Computed values

We ran LDA on Ti2MoIr(100) surface (Fm-3m, #225) and found that its surface energy per unit area is 3.26 J m-2. We ran r²SCAN+rVV10 on Y5Ge3C(10-11) surface (P6_3/mcm, #193) (remark: perhaps lowered by a distortion) and found that its surface energy per unit area is 1.30 J m-2. When chrysoberyl-type beryllium chromite(100) surface is calculated with r²SCAN+U, the surface energy per unit area is 2.12 J m-2. When the (100) surface of KInTe2 (I4/mcm) is calculated with r²SCAN+rVV10, the surface energy per unit area is 0.31 J m-2. When Sc4V23HgGe24(010) surface (C2, #5) is calculated with r2SCAN, the surface energy per unit area is 1.53 J m-2. We ran r2SCAN on the (100) surface of Y4MgPd (F-43m) and found that its surface energy per unit area is 1.09 J m-2. We ran r2SCAN on Fe5Ni3(221) surface (Cmmm, #65) and found that its surface energy per unit area is 2.33 J m-2. We ran r2SCAN on Ca2Pt8P(151) surface (Amm2, #38) and found that its surface energy per unit area is 1.45 J m-2. When DyPt2In(21-30) surface (P6_3/mmc, #194) is calculated with r2SCAN, the surface energy per unit area is 1.39 J m-2. We ran r2SCAN on Tb2Ir2Cu(112) surface (Immm, #71) and found that its surface energy per unit area is 1.42 J m-2. When AgScSe2(11-20) surface (P3m1, #156) is calculated with r²SCAN+rVV10, the surface energy per unit area is 0.66 J m-2. We ran r²SCAN+rVV10 on Hf7TiO16(100) surface (P1, #1) and found that its surface energy per unit area is 1.62 J m-2. When Hf3Si2(110) surface (P4/mbm, #127) is calculated with r2SCAN, the surface energy per unit area is 2.41 J m-2. We ran r2SCAN on Ta2NbPt3(011) surface (Pmma, #51) and found that its surface energy per unit area is 2.45 J m-2. We ran r2SCAN on SnW2O8(011) surface (P2/c, #13) and found that its surface energy per unit area is 0.48 J m-2. When the (11-20) surface of wurtzite ZnO (P63mc) is calculated with r²SCAN+U, the surface energy per unit area is 1.17 J m-2. When the (010) surface of Mg13In3 (Amm2) is calculated with r2SCAN, the surface energy per unit area is 0.55 J m-2. When the (210) surface of Cd4ZnTe5 (I-4) is calculated with r²SCAN+rVV10, the surface energy per unit area is 0.38 J m-2. We ran r2SCAN on the (010) surface of MnRhBi3 (Cmmm) and found that its surface energy per unit area is 0.11 J m-2. We ran r2SCAN on pyrochlore gadolinium hafnate(110) surface and found that its surface energy per unit area is 1.46 J m-2. We ran r2SCAN on the (11-20) surface of γ-MoC (P-6m2) and found that its surface energy per unit area is 3.57 J m-2. When TiGeSi(11-1) surface (C2/c, #15) is calculated with r2SCAN, the surface energy per unit area is 1.34 J m-2. We ran r2SCAN on SrAu2Ga2(100) surface (P4/nmm, #129) and found that its surface energy per unit area is 0.87 J m-2. When the (11-23) surface of Zr2Mn3Ni (R-3m) is calculated with r2SCAN, the surface energy per unit area is 1.96 J m-2.